Calculated properties

crystal  symmetry  system  method  remark  density of states within about 0.2 eV of the Fermi energy [states/eV per atom]
(100)-oriented ordered LaSe0.8S0.2 surface  I4/mmm, tetragonal  8.5 Å thick film  HISS  doubtful  0.504
CuGe2As3  Imm2  -  WC  -  0.122
ZrMoN  P4/nmm  -  DFT-r2SCAN  -  0.396
(010)-oriented Al3CuRu2 surface  Cmmm, orthorhombic  6.2 Å thick film  vdW-DF-cx  -  0.444